First-principles data

With hybrid DFT (HSE06), we obtain for the Zr interstitial (Zrᵢ) in silicon (lowest-energy configuration for each charge state) (remark: the spin is unsure) a relaxation volume of the defect with charge +1, electron chemical potential at the VBM of 15.7 Å3, a relaxation volume for q = +1, EF at the CBM of 12.9 Å3, a formation energy shift per percent of tensile biaxial (001) strain, q = +1, at EF = EV of -121 meV/% and a slope of defect formation energy vs. tensile strain, uniaxial stress along [110], charge +1, Fermi level at the valence band edge of -56 meV/%.
With hybrid DFT (HSE06), we obtain for a substitutional F impurity at the O site adjacent to the N interstitial (F_O–Nᵢ) in monoclinic hafnium oxide (lowest-energy configuration for each charge state) (remark: the pair may not be bound; not checked against measurements) a relaxation volume of the defect with charge +3, electron chemical potential at the VBM of 6.7 Å3 and a relaxation volume for q = +3, EF at the CBM of 6.9 Å3.
With hybrid DFT (HSE06), we obtain for a substitutional B impurity at the Si site adjacent to the C vacancy (BSi–VC) in 4H-silicon carbide (lowest-energy configuration for each charge state) (remark: not checked against measurements) a relaxation volume of the defect with charge +1, electron chemical potential at the VBM of -6.7 Å3, a relaxation volume for q = +1, EF at the CBM of -6.3 Å3, a formation energy shift per percent of tensile biaxial (001) strain, q = +1, at EF = EV of 284 meV/% and a slope of defect formation energy vs. tensile strain, uniaxial stress along [100], charge +1, Fermi level at the valence band edge of 112 meV/%.